Q: What does r²SCAN+rVV10 give for TiMoS2Te2 in P-6m2?
A: The a-axis lattice constant is 3.438 Å, the lattice constant c is 13.03 Å, the calculated density is 5.768 g/cc and the mean nearest-neighbour (NN) spacing is 2.589 Å.

Task: estimate the DFT-HSE06 result for Pb₄CdS₃Se₂ in R3m.
Answer: a-axis lattice constant 4.206 Å, lattice constant c 51.51 Å, calculated density 7.546 g/cc and mean nearest-neighbour (NN) spacing 2.938 Å